r2SCAN with spin-orbit coupling run on tetragonal AgGaTe2 (I-42d), temperature: 300, doping: 20 finished: peak power factor with electrons at 300 K for 10 fs = 1.0 μW/(cm K²), peak power factor with electrons at 300 K for 10 fs along the best axis = 1.1 μW/(cm K²), conductivity mass with 10²⁰ holes per cm³ at 300 K = 0.53 mₑ, peak power factor with holes at 300 K for 10 fs = 4.8 μW/(cm K²), peak power factor with holes at 300 K for 10 fs along the best axis = 5.3 μW/(cm K²)